{"compound": "elementary step AlH(acac)* → AlH* + acac* over the Pt(111) slab", "system": "acac: acetylacetonate", "method": "rev-vdW-DF2", "remark": "this method missed its lab check; a pose with a barely broken bond is lower; DFT didn't follow the whole path", "activation barrier from the adsorbed reactant [eV]": 1.38}
{"compound": "the reaction Al(C2H5)2(dmap)* → Al(C2H5)(dmap)* + C2H5* on Al/Cu-terminated θ-CuAl2(101)", "system": "dmap: 1-dimethylamino-2-propoxide", "method": "RPBE//rev-vdW-DF2", "activation barrier from the adsorbed reactant [eV]": 0.67, "energy of the transition state relative to the gas-phase reactant [eV]": 0.72}
{"compound": "the reaction BH2N(C(CH3)(NCH3))(CH3)* → Me-amd* + BH2* on Ru(10-15)", "system": "Me-amd: N,N'-dimethylacetamidinate", "method": "rev-vdW-DF2", "remark": "this method missed its lab check; a lower, chelated state may have been missed", "activation barrier from the adsorbed reactant [eV]": 0.81}
{"compound": "surface reaction CH3CH(CH3)OH_ads → CH3CH(CH3)O_ads + H_ads on Mo(110) with 5.3 × 10¹⁴ cm⁻² of preadsorbed I", "system": "surface cell area 1.12 nm²", "method": "rev-vdW-DF2", "remark": "this method missed its lab check on clean surfaces' barriers", "activation barrier from the adsorbed reactant [eV]": 0.46, "energy of the transition state less that on the clean surface, both relative to the gas [eV]": 0.49}
{"compound": "the reaction CHCHCCHCHCHCCO* → CHCHCCHCHCHC* + CO* on Rh(100)", "method": "rev-vdW-DF2", "remark": "this method missed its lab check", "activation barrier from the adsorbed reactant [eV]": 0.65}
{"compound": "reaction IrCp(CO)2* → IrCp(CO)* + CO* on Ir(111) precovered with 3.7 NH per nm²", "system": "surface cell area 1.61 nm²", "method": "rev-vdW-DF2", "remark": "this method missed its lab check on clean surfaces' barriers; an adsorbate's ring lies on the surface, and has nearly left its metal; the layer has a lower arrangement that the search missed; the search may have missed a lower arrangement of the layer", "activation barrier from the adsorbed reactant [eV]": 0.46}
{"compound": "the reaction CHCHCHCHCCH* → CHCCHCHCHC* + H* on Cu(111)", "method": "optB88-vdW//rev-vdW-DF2", "remark": "the same calculation in rev-vdW-DF2 missed its lab check", "activation barrier from the adsorbed reactant [eV]": 0.56}
{"compound": "elementary step Nb(CH3)3Cl2* → Nb(CH3)3Cl* + Cl* on NbSi2(10-12) (Si termination) with N(CH3)2 pre-adsorbed at 3.3 per nm²", "system": "surface cell area 1.53 nm²", "method": "rev-vdW-DF2", "remark": "this method missed its lab check on clean surfaces' barriers; the layer rearranges into a higher form than its reference, and a lower one may exist; the surface itself rearranges; the search may have missed a lower arrangement of the layer", "activation barrier from the adsorbed reactant [eV]": 0.34}